Computed values

Formula & Space group & System & Functional & Surface energy per unit area [J/m^2] \\
\hline
Ti3Tc & Immm & (015) surface & r²SCAN & 2.40 \\
(110)-oriented orthorhombic CaSbF5 surface & Cmcm & - & r2SCAN+rVV10 & 0.42 \\
Hf2NbSi2 & P4/mbm & (310) surface & r²SCAN & 2.52 \\
NaPd2Ag & I4/mmm & (110) surface & r²SCAN & 0.97 \\